B3 N2 P1 (I-4m2), uniaxial [110] strain of -2.4%
functional: GAM
energy relative to the unstrained cell: 7.204 meV/atom
uniaxial stress, positive in tension: -12.00 GPa

Ag1 As1 Sc2 Se2 (I-4m2)
functional: r²SCAN+SOC
electron effective mass: 1.16 electron masses

Cd2HgBeS4 (R3m)
functional: r²SCAN
formation energy: -0.64 eV per atom

At1 Ca2 O6 Rb1 (R-3), constrained to the RbSr2O6At lattice
functional: GGA-PBEsol
remark: doubtful
static dielectric constant: 11.0

K2 Pt1 S2 (Cmc2_1)
functional: AM05
calculated band gap: 1.26 eV

K2 S1 Se5 Sn2 (P1)
functional: GGA-PBEsol
volume: 30.4 Å³ per atom

WZrS2Se2 (P3m1), +1.6% biaxial strain in the (0001) plane, other dimensions held
functional: BEEF-vdW
density of states within about 0.2 eV of the Fermi level: 0.312 states/eV per atom
energy relative to the unstrained cell: 6.496 meV/atom
mean in-plane stress, positive in tension: 2.786 GPa

Ba2 Ca1 Cd1 Sr1 (P4/mmm)
functional: PET-OMat-S (machine-learned potential)
bulk modulus: 12 GPa

Ag1 Ca1 H4 Rb1 (I4mm)
functional: BLYP
hole mass (harmonic mean over directions): 1.520 m_e

VWPt6 (P-6m2)
functional: r²SCAN
phonon-limited resistivity at 300 K: 19.7 μΩ cm

B1 Ga1 In2 P2 Sb2 (Pmm2)
functional: r²SCAN
density: 5.247 g/cm³
mean distance to the nearest neighbour: 2.366 Å
lattice constant a: 3.980 Å
lattice constant b: 8.221 Å
lattice constant c: 5.953 Å
mean distance from Sb to its nearest neighbour: 2.289 Å

B1 In3 P3 Sb1 (Amm2)
functional: GGA-PBEsol
volume: 23.3 Å³ per atom

Mo4GaGeC2 (P-6m2)
functional: GGA-PBEsol
bulk modulus: 218 GPa

Ga2 Hf2 Mo1 V1 (P-4m2)
functional: r²SCAN
lowest optical phonon at the zone centre (negative if imaginary): 95.18 cm⁻¹

Co3 Mo1 N4 (Pmn2_1)
functional: PET-OMat-S (machine-learned potential)
remark: without LO-TO splitting
highest zone-center phonon: 671 cm⁻¹

Nb1 Pt3 (Pm-3m), +0.5% biaxial strain parallel to (001)
functional: BEEF-vdW
density of states within about 0.2 eV of the Fermi level: 1.459 states/eV per atom
mean Fermi velocity: 2.225 10⁵ m/s
energy relative to the unstrained cell: 0.684 meV/atom
mean in-plane stress, positive in tension: 1.359 GPa